{"formula": "SiO2(101) (α-cristobalite, 4.9 single silanols/nm²)", "case": "reaction O-H* + SiH2(NMe2)2 → O-SiH2(NMe2)* + HNMe2 (first ligand exchange), simulation cell of area 1.63 nm²", "xc": "HSE06-D3(BJ)//r2SCAN+rVV10 with a CCSD(T) cluster correction", "remark": "r2SCAN+rVV10 missed its lab check on barriers; other bonds change too; the saddle may be that of another motion", "activation energy from an intermediate [eV]": 0.59, "relative energy of the TS (separated reactants = 0) [eV]": -0.64, "reverse reaction barrier, measured from an intermediate [eV]": 1.35, "maximum rise in energy from any state to a later one on the full reaction and desorption profile [eV]": 1.00}